Calculated properties

HgCd4STe4 (R3m) / PET-MAD-S 1.6 (machine-learned potential) / enthalpy of formation -0.52 eV per atom
aluminium diboride (P6/mmm) / mBEEF / V/N 8.5 Å3/atom
Ga3Al2P2Sb3 (R3m), +1% biaxial strain in the (0001) plane / HSE06 / perpendicular strain ε$_{⊥}$ along the (0001) normal -0.446 %
Al$_{2}$AsSb (Pmn2$_{1}$), in the Ga$_{2}$AsSb lattice / r²SCAN / mean nearest-neighbor separation 2.500 Å / average distance from the Al site to its 4 nearest neighbors 2.558 Å
HfScS (P4/nmm) / r²SCAN / ρ 7.171 g/cm3 / mean nearest-neighbor separation 2.568 Å / cell length a 3.622 Å / c 9.022 Å / d$_{avg}$ (Hf site to first-shell neighbours) 2.563 Å
CdInGaSiO6 (R3) / HSE06 / calculated band gap 3.67 eV
Cd$_{4}$SSe$_{2}$Te (P$\bar{4}$m2) / GLLB-SC / electron band mass 0.10 mₑ
AuNbB (P$\bar{6}$2m) / LDA / calculated band gap 0.00 eV
SnHfO$_{4}$ (Cmmm) / DD-RSH-CAM / calculated E$_{g}$^dir 5.548 eV
Ni$_{3}$PtSe$_{6}$ (R3) / BLYP+U / V/N 19.5 Å3/atom
MAX-phase niobium gallium carbide, (11$\bar{2}$0) in-plane biaxial strain of -1.2% / PBEsol / V/N 14.0 Å3/atom
PMCA copper zinc tin sulfide / r²SCAN / lowest optical-branch frequency at the BZ center (negative for an imaginary mode) 69.47 cm⁻¹ / κ$_{l}$,avg (300 K) 10.02 W m⁻¹ K⁻¹ / κ$_{lat}$ ⊥ c at room temperature 10.29 W m⁻¹ K⁻¹ / c-axis lattice thermal conductivity at room temperature 9.473 W m⁻¹ K⁻¹ / isotopically pure lattice thermal conductivity κ$_{pure}$ at room temperature, averaged over x, y and z 10.16 W m⁻¹ K⁻¹ [expt.: Cu2ZnSnS4 (I-4): thermal conductivity 4.72 W/(m K) (300 K)]
ZnPt$_{6}$Sc (P4/mmm) / r²SCAN / density of states within about 0.2 eV of the Fermi energy 0.734 states/eV per atom
Sr4CdS5 (I4/mmm) / WC / m$_{h}$* (harmonic average over directions) 0.636 mₑ
PbTaP (P4/nmm) / r2SCAN+SOC / enthalpy of formation 0.35 eV per atom
AgTiHf (P4/nmm) / PBEsol / V/N 18.2 Å3/atom